First-principles data

crystal; space group; case; functional; remark; result
amorphous SiCN:H with a hydrogen content of 21 at.% (simulation cell Si46N32C26H28); -; reaction Si-H + HCl → Si-Cl + H2 of one molecule with one Si-H bond, at a representative 1.49 Å Si–H bond, with the attacked Si coordinated by 1 H, 1 N and 2 C, and the leaving H by 1 Si; r2SCAN on r2SCAN+rVV10 geometries; "the same calculation in r2SCAN+rVV10 missed its lab check on reaction energies; the glass is a bond-switching model; other bonds change too; this glass's gap and easiest reactions may be those of defects"; E_products − E_reactants (free molecule and empty glass as reactants, byproduct removed to the gas phase) -0.80 eV
reaction SiH2SiH2* → 2 SiH2* on Sc/Si-terminated ScSi(010) (axes c < a < b); -; -; optB88-vdW//rev-vdW-DF2; the same calculation in rev-vdW-DF2 missed its lab check; forward barrier Ea,fwd, referenced to the adsorbed reactant 0.78 eV
monoclinic hafnia; P21/c; complex formed by a sulfur-for-oxygen substitution and a strontium-for-hafnium substitution, charge +1, spin 1/2, on the O site with 3 Hf at a mean 2.08 Å, about C1 symmetry, nucleus: O with 4 Hf at 2.12 to 2.28 Å, 2.8 Å from the atom with the most spin; HSE06; this charge is never the stable one; "¹⁷O A_iso -4.62 MHz; ¹⁷O anisotropic hfi parameter (A∥ − a)/2 -2.19 MHz; CQ(¹⁷O) -1.09 MHz; η_EFG 0.42; Voronoi atomic spin population ρ 0.013 electrons; site-projected net spin of s character (PAW sphere) 0.001 electrons"
La,Ta co-doped antipolar orthorhombic Pbca Hf0.5Zr0.5O2 with 6.25% La and 6.25% Ta on the cation sites; -; in-plane cell vectors of the polar phase's (001) plane scaled by +2% biaxial strain, own orientation of lowest energy, one special quasi-random Hf14Zr14La2Ta2O64 cell; r2SCAN; not checked against measurements; total energy difference with respect to the Pca2_1 ferroelectric film -8.0 meV per formula unit
gaseous Zn(OH)(hfac); -; name: (hexafluoroacetylacetonato)(hydroxo)zinc; G0W0@ωB97X-D3(BJ)//ωB97X-D3(BJ); not checked against measurements; "BE of occupied level 14 (levels counted from the highest, degeneracies grouped) 17.3 eV; BE of occupied level 15 (levels counted from the highest, degeneracies grouped) 17.5 eV; BE of occupied level 16 (levels counted from the highest, degeneracies grouped) 17.7 eV; BE of occupied level 17 (levels counted from the highest, degeneracies grouped) 17.9 eV; BE of occupied level 18 (levels counted from the highest, degeneracies grouped) 17.9 eV; BE of occupied level 19 (levels counted from the highest, degeneracies grouped) 18.1 eV"
β-silicon nitride; -; tantalum-for-silicon substitution; HSE06; "a charge may not be stable; the carriers may be the host's own; this method missed its lab check"; lower end of the stable charge-state range -4 e
amorphous In-Zn oxide (In:Zn = 2:1); -; "Zn atom (bonded to 4 O; 2.60 Å from the defect) at two interstitial H from a split H2 (charge 0; as one H on metal and a hydroxyl; the metals nearest to either H are Zn at 1.6 Å, Zn at 1.7 Å, In at 2.6 Å, Zn at 2.6 Å and In at 2.6 Å)"; r2SCAN; "such values missed their lab check; a learned potential made the glass"; "⁶⁷Zn C_Q 28.9 MHz; quadrupolar asymmetry 0.39"
non-crystalline Ga-Zn oxide of metal composition Ga:Zn = 1:5; -; "O atom (bonded to 2 Ga and 1 Zn; 2.54 Å from the defect) at an O vacancy holding one H (charge -1; as H on metal; the missing O was bonded to 1 Ga and 3 Zn; nearest metals Ga at 1.6 Å, Zn at 1.8 Å, Zn at 2.1 Å, Zn at 2.7 Å and Ga at 3.2 Å)"; r2SCAN; "such values missed their lab check; a learned potential made the glass; metals trap two of the electrons, and in HSE06 such forms are almost never as stable as charge +1"; "C_Q (e²qQ/h) of ¹⁷O 4.66 MHz; quadrupolar asymmetry 0.70"
Ru at the Σ3 (111)[1-10] symmetric tilt grain boundary (coherent twin) in fcc Ir; -; substituting for Ir, 1.3 solute atoms per nm²; r2SCAN; the solute's site lies off the boundary plane; "smallest distance between an ruthenium atom and any iridium atom 2.71 Å; Bader partial charge on the Ru solute 0.36 e; GB expansion along the plane normal, referenced to the clean GB -0.01 Å"
Pt_Cu in a-Cu50Zr50; -; average over sites; r2SCAN; "this method missed its lab check; a learned potential made the glass; some hops end in hardly any well; sites were chosen for an easy hop of the host's atom"; vacancy-hop activation energy relative to Cu self-diffusion (migration barrier difference minus binding energy) 0.01 eV
(001)-oriented silicon with a chemisorbed hydrogen adlayer (2×1 reconstruction); -; neutral Al atom on Si's site, 2.36 nm² supercell; r2SCAN+rVV10; -; "Hirshfeld charge of the Al atom (in the top atomic layer) 0.16 e; Hirshfeld charge of the Al atom (in the third atomic layer (between the dimer rows)) 0.07 e; Hirshfeld charge of the Al atom (in the third atomic layer (under a dimer row)) 0.05 e; Hirshfeld charge of the Al atom (in the fourth atomic layer (under a dimer row)) 0.05 e; Hirshfeld charge of the Al atom (in the sixth atomic layer) 0.05 e; Hirshfeld charge of the Al atom (in the top atomic layer, without that site's H) 0.20 e"
pristine Al(111); -; Zn atom (bonded to 7 Al of the surface) of the adsorbed product of the step ZnEt* → Zn* + Et* (earlier: ZnEt2 dissociates at its bond to Et), adsorption density 0.91 nm⁻²; PBEsol ΔSCF on r2SCAN+rVV10 geometries; "its lab check passed, but had no case like this; its calibration, in a metal, may not carry over; the product may have lower forms"; EB(Zn 2p3/2) (EF = 0, calibrated to one experimental line) 1021.63 eV